lithium aluminum disulfide (LiAlS₂) [Pna2₁, #33] by the Bethe-Salpeter equation (on r²SCAN's bands) → binding energy of the lowest singlet exciton by the Bethe-Salpeter equation 0.711 eV, separation of the lowest singlet from the first that isn't dark 0.000 meV, height of the lowest singlet exciton above the lowest triplet 149.1 meV
Cs₄CrSiP₄ [P-1, #2] by r²SCAN+rVV10 → density 3.79 g/cm³, energy above competing phases 30 meV/atom, cohesive energy 3.16 eV/atom
La3Mn2As2F7 [Imm2] by DFT-PBE → energy of formation -2.9 eV per atom
SrFeO3 [R-3m] by DFT-r2SCAN → energy of formation -2.3 eV per atom
FeIBrF [P-4m2] by r²SCAN+rVV10 → net moment 0.0 μB per atom
BaMoO3 [P4/mbm] by r²SCAN+U → net moment 0.0 μB per atom
cesium platinide (Cs₂Pt) [P6₃/mmc, #194] by DFT-PBE → density 6.33 g/cm³, energy above competing phases 58 meV/atom, cohesive energy 2.31 eV/atom
K₂Ag₃InTe₄ [P4₂/nnm, #134] by HSEsol → theoretical least direct gap 1.33 eV, theoretical band gap with spin-orbit coupling 1.08 eV, density 5.67 g/cm³, energy above competing phases 15 meV/atom
CoRuP [Pnma, #62] by DFT (LDA) → net moment 0.0 μB per atom
LiMn₂F₆ [C2, #5] by DFT-r2SCAN → theoretical least direct gap 0.73 eV
Ba₂LaGaTe₅ [Cmc2₁, #36] by HSE06 under pressure (with r²SCAN+rVV10's cells and pressures) → least direct HSE06 gap's slope with the logarithm of the volume 1.79 eV
MnFe₂S₄ [C2, #5] by DFT-r2SCAN → largest atomic moment 3.99 μB, magnetisation 0.00 T
Cs₂TiTeO₆ [Fm-3m, #225] by DFT-r2SCAN → energy of formation -1.7 eV per atom
Fe2As [P4/nmm] by r²SCAN+rVV10 → net moment 0.0 μB per atom
barium zincate (BaZnO₂) [P3₁21, #152] by DFT-r2SCAN → theoretical least direct gap 2.87 eV
BaHgPtC₃N₃ [C2/m, #12] by the learned potential PET-MAD, at its own relaxed structure and not DFT's → volume in a learned potential, at its own relaxed structure 24.92 Å³ per atom, formation energy in a learned potential, at its own relaxed structures -0.212 eV per atom, energy above rivals in a learned potential, at its own relaxed structures 240 meV per atom
Sm₂MnTcO₆ [P2₁/c, #14] by DFT-HSE06 (remark: 4f levels left out) → theoretical band gap 2.6 eV
Cs₃Ti₄F₁₆ [C2/m, #12] by DFT-r2SCAN → density 3.45 g/cm³, cohesive energy 5.05 eV/atom, states at Fermi level 0.228 per eV per atom
La₃VAs₅ [P6₃/mcm, #193] by DFT-PBE → largest atomic moment 1.04 μB, magnetisation 0.06 T, size of the spin polarisation at Fermi level 65 %, lead of parallel spins over the best other order 3 meV per magnetic atom
ErNiGa [Pnma, #62] by DFT-PBE (remark: 4f moments left out) → net moment 0.0 μB per atom
KCuThSe₃ [P2₁/m, #11] by DFT-r2SCAN → energy of formation -1.5 eV per atom
Mn₃FeIr₆ [P4/mmm, #123], transition: Curie by r²SCAN disordered spins → mean-field Curie temperature from disordered spins 1113 K
Heusler MgPd₂Sb by DFT-PBE → bulk modulus 107 GPa
(PF₃)(P₂O₂F₄) [P1, #1] by DFT-HSE06 → theoretical band gap 6.9 eV